{"formula": "α-quartz (SiO₂) (0001) with 9.7 geminal silanols per nm² and 5.6 per nm² of added HF", "case": "one impact of a neutral 50 eV Ar atom, θ = 0°, aim point 0.1 Å from the topmost Si atom, impact parameters 0.63 Å to O at 3.1 Å above the top and 0.63 Å to H at 2.6 Å above the top, T = 0 K", "xc": "RPBE on r2SCAN geometries", "remark": "not checked against measurements; a longer run might end differently; one trajectory, not a mean", "net energy change of the relaxed slab plus any departed species at rest, relative to the pristine slab and the free projectile [eV]": 0.66}
{"formula": "hafnon (HfSiO₄)", "case": "Si–N complex (Si(Hf)–N(O)), charge -2, spin 1/2, about C1 symmetry, nucleus: N with 2 Si at 1.65 to 1.68 Å and 1 Hf at 2.15 Å, part of the defect, 1.68 Å from the atom with the most spin", "xc": "PBEsol on HSE06 geometries", "¹⁴N isotropic hyperfine coupling constant [MHz]": 22.3, "dipolar hyperfine coupling T of ¹⁴N (A∥ = A_iso + 2T) [MHz]": 3.47, "site spin magnetisation (Voronoi-cell integration) [electrons]": 0.066}